At the DFT-PBE level, a sheet of BiInSe3 (+2.4% uniaxial strain in its plane, at right angles to a shortest lattice vector) shows an energy relative to the unstrained cell of 2.971 meV/atom and a uniaxial stress, positive in tension of 1.355 N/m.
According to rev-vdW-DF2, VInPb2O6 (Pmm2, no. 25) (+1% biaxial strain in the (001) plane) has an energy relative to the unstrained cell of 1.260 meV/atom and a mean in-plane stress, positive in tension of 1.435 GPa.